Computed values

| Formula | Space group | Method | Remark | Formation energy referenced to the I4/mmm phases of Ba2IrO4 and Sr2IrO4 [meV/atom] |
|---|---|---|---|---|
| Ir2SrBa3O8 | Amm2, no. 38 | GGA-PBEsol | doubtful: the cell and its end members may not have kept one structure | 3.766 |